Computed values

non-crystalline InGaZnO₄, Zn atom (bonded to 4 O; 2.62 Å from the defect) at interstitial H (charge +1; as a hydroxyl; nearest metals Ga at 2.5 Å, Zn at 2.6 Å, Zn at 2.7 Å, In at 2.7 Å and Zn at 3.1 Å); LAK on r2SCAN geometries (remark: such values missed their lab check; a learned potential made the glass); ⁶⁷Zn NQCC (C_Q) 30.5 MHz